DFT results

According to HSE06@PBE, a 2D sheet of BAs (P3m1, No. 156) (thickness of 4 layers) (remark: doubtful) has an ionisation energy of 5.13 eV.